DFT results

Crystal, Space group, Theory, Splitting of the top two valence bands [eV]
Ag2CuBr3, P3m1, r2SCAN+rVV10, 0.00
La3CuO2S3, Pnma, r2SCAN meta-GGA, 0.00
yttrium bromide (YBr₃), "R3̄, #148", r2SCAN+rVV10, 0.11
Cs₄U₂V₂O₁₃, "Pmmn, #59", r2SCAN meta-GGA, 0.00